HSE06 run on InAlP2 in P-4m2, C on In's site finished: shortest C–P bond length, q = +1 = 1.99 Å, off-centre displacement of the C atom at charge +1 = 0.02 Å, shortest C–P bond length, q = 0 = 1.87 Å, off-centre displacement of the C atom at charge 0 = 0.61 Å, shortest C–P bond length, q = -1 = 1.83 Å, off-centre displacement of the C atom at charge -1 = 0.85 Å
r2SCAN run on GaAl3P4 in P-43m, substitutional carbon on the gallium site, chemically ordered alloy finished: shortest C–P bond length, q = +1 = 1.97 Å, off-centre displacement of the C atom at charge +1 = 0.02 Å, shortest C–P bond length, q = 0 = 2.03 Å, off-centre displacement of the C atom at charge 0 = 0.01 Å, shortest C–P bond length, q = -1 = 1.84 Å, off-centre displacement of the C atom at charge -1 = 0.86 Å